First-principles data

| Formula | Symmetry | System | Functional | Remark | Result | measured |
|---|---|---|---|---|---|---|
| Sn₂ZnO₃ (tin zinc oxide) | Pmn2₁, orthorhombic | - | r2SCAN+D3(BJ) | - | harmonic mean of the directional hole effective masses 0.505 m0 | - |
| Rb₂LiRhBr₆ (rubidium lithium rhodium bromide) | P3̄m1, trigonal | - | r2SCAN+SOC | doubtful | harmonic mean of the directional hole effective masses 3.990 m0 | - |
| potassium germyl (KGeH₃) | P2₁/m, monoclinic | - | r²SCAN | - | harmonic mean of the directional hole effective masses 1.202 m0; G_VRH 8.02 GPa; polycrystalline Young's modulus (Hill) 19.93 GPa; Poisson's ratio (Voigt–Reuss–Hill average) 0.243; longitudinal wave velocity of the polycrystalline aggregate 3.225 km s⁻¹; transverse sound velocity v_t of the polycrystalline aggregate 1.880 km s⁻¹ | - |
| ordered In₀.₂Ga₀.₈P₀.₂As₀.₈ | R3m, rhombohedral | - | r²SCAN | - | harmonic mean of the directional hole effective masses 0.152 m0 | - |
| InScKCsO₄ | P1̄, triclinic | - | GGA-PBEsol | doubtful | harmonic mean of the directional hole effective masses 1.002 m0 | - |
| β-cuprous iodide | P3̄m1, trigonal | - | v2-sregTM | - | harmonic mean of the directional hole effective masses 0.762 m0 | CuI (F-43m): hole mass = 1.4 m_e (from emission band temperature shift, exciton-electron collision emission) |
| CdGa₂HfO₆ (cadmium gallium hafnium oxide) | P3̄m1, trigonal | - | DFT-LDA | doubtful | harmonic mean of the directional hole effective masses 1.668 m0 | - |
| W3Se5Te | Cm | - | r2SCAN+D3(BJ) | - | harmonic mean of the directional hole effective masses 0.894 m0 | - |
| CaBi₂S₄ (calcium bismuth sulfide) | R3̄m, rhombohedral | - | rVV10 | - | harmonic mean of the directional hole effective masses 0.536 m0; G_VRH 24.32 GPa; polycrystalline Young's modulus (Hill) 60.97 GPa; C11 93.66 GPa; C12 27.87 GPa | - |
| SnSrTeO₆ | P312, trigonal | - | GGA-PBEsol | - | harmonic mean of the directional hole effective masses 4.043 m0; G_VRH 45.30 GPa; polycrystalline Young's modulus (Hill) 117.2 GPa; C11 214.4 GPa; C12 103.9 GPa | - |
| Ba₃LaY₃O₉ (barium lanthanum yttrium oxide) | R3, rhombohedral | - | mBEEF | doubtful | harmonic mean of the directional hole effective masses 1.805 m0 | - |
| La₂GeI₂ | R3̄m, rhombohedral | 2D slab, 3 layers | rVV10 | doubtful | harmonic mean of the directional hole effective masses 0.316 m0 | - |
| InSiS₃ | P3̄1m, trigonal | - | r2SCAN+D3(BJ) | - | harmonic mean of the directional hole effective masses 1.643 m0 | - |
| ordered AgInTe₀.₅S₁.₅ | C2, monoclinic | - | r²SCAN | - | harmonic mean of the directional hole effective masses 0.288 m0; energy of mixing ΔE_mix (reference states: AgInTe₂ and AgInS₂, both in space group I4̄2d) 18.93 meV per atom | - |
| RbKLiAs | P21/m | - | GGA-PBEsol | doubtful | harmonic mean of the directional hole effective masses 3.384 m0 | - |
| TiSi₂C₃ | Imm2, orthorhombic | - | optB86b-vdW | doubtful | harmonic mean of the directional hole effective masses 1.435 m0 | - |
| SrCa₅O₆ (strontium calcium oxide) | C2/m, monoclinic | - | vdW-DF-cx | - | harmonic mean of the directional hole effective masses 0.829 m0 | - |
| ordered YGaI₀.₅Cl₃.₅ | P1, triclinic | - | rVV10 | - | harmonic mean of the directional hole effective masses 0.789 m0; G_VRH 5.38 GPa; polycrystalline Young's modulus (Hill) 14.22 GPa; maximum phonon frequency at Γ (simulation cell) 270.3 1/cm; energy of mixing ΔE_mix (reference states: YGaI₄ and YGaCl₄, both in space group C2/m) 10.22 meV per atom; Poisson's ratio (Voigt–Reuss–Hill average) 0.321 | - |
| HfSn2S4Se2 | C2/m | sheet, 2 layers | r2SCAN+D3(BJ) | - | harmonic mean of the directional hole effective masses 0.254 m0 | - |
| magnesium metatitanate perovskite | Pnma, orthorhombic | - | HSE | - | harmonic mean of the directional hole effective masses 0.721 m0 | - |
| Al₄B₂N₂As₃P | P1, triclinic | - | MGGAC | - | harmonic mean of the directional hole effective masses 0.425 m0 | - |
| Sn₃SiSeO₇ | C2, monoclinic | - | GGA-PBEsol | - | harmonic mean of the directional hole effective masses 1.468 m0 | - |
| Cs₂NaAs (cesium sodium arsenide) | P6₃/mmc, hexagonal | - | GGA-PBEsol | doubtful: it relaxed to a cell whose proportions differ from the given one's by over 8% | harmonic mean of the directional hole effective masses 2.463 m0; G_VRH 7.16 GPa; polycrystalline Young's modulus (Hill) 17.82 GPa; C11 26.93 GPa; C12 10.42 GPa; C13 8.86 GPa | - |
| RhSbSe4 | C2/m | - | r²SCAN | - | harmonic mean of the directional hole effective masses 0.414 m0 | - |
| LuScS2Br2 | Pmm2 | sheet, 1 layer | MS-B86bl | - | harmonic mean of the directional hole effective masses 0.485 m0 | - |
| MgCd3Zn2Se6 | Cm | - | GGA-PBEsol | - | harmonic mean of the directional hole effective masses 0.253 m0 | - |
| ordered BeZnTe₁.₅S₀.₅ | Cm, monoclinic | - | mTASK | - | harmonic mean of the directional hole effective masses 0.302 m0 | - |
| CdLi₂SiTe₄ | I4̄2m, tetragonal | - | r²SCAN | doubtful | harmonic mean of the directional hole effective masses 0.985 m0 | - |
| Sn₂NiF₆ (tin nickel fluoride) | P3̄, trigonal | 2D slab, 2 layers | LDA+U | - | harmonic mean of the directional hole effective masses 7.468 m0; maximum local spin moment 1.758 μ_B | - |
| ordered GeS₀.₂₅Se₀.₇₅ | P2₁/m, monoclinic | 2D slab, 3 layers | DFT-LDA | - | harmonic mean of the directional hole effective masses 0.386 m0 | - |
| ordered MoS₀.₅SeTe₀.₅ | Cm, monoclinic | 2D slab, 1 layer | r2SCAN+D3(BJ) | doubtful | harmonic mean of the directional hole effective masses 0.701 m0 | - |
| ScSiTe3 | P-31m | - | r2SCAN+D3(BJ) | - | harmonic mean of the directional hole effective masses 0.302 m0 | - |